First-principles data

r2SCAN on HSE06 geometries predicts that a nitrogen-for-oxygen substitution adjacent to a copper-for-zinc substitution in wurtzite ZnO (charge 0, spin 1, about C1 symmetry, nucleus: Zn with 3 O at 1.96 Å and 1 N at 2.06 Å, 3.16 Å from the atom with the most spin) (remark: the isotropic part lacks core polarization) has an isotropic hyperfine coupling constant of ⁶⁷Zn of 0.25 MHz and a b(⁶⁷Zn) (hyperfine convention A∥ = a + 2b) of 3.52 MHz.
PBEsol on HSE06 geometries predicts that a rhenium-for-gallium substitution in indium gallium zinc oxide InGaZnO4 [P2/m] (Ga and Zn ordered in rows, charge +3, spin 1/2, about Cs symmetry, nucleus: Zn with 4 O at 1.91 to 2.10 Å, 3.34 Å from the atom with the most spin, mean of 2 alike) (remark: the isotropic part lacks core polarization) has an isotropic hyperfine coupling constant of ⁶⁷Zn of 1.20 MHz and a b(⁶⁷Zn) (hyperfine convention A∥ = a + 2b) of 0.13 MHz.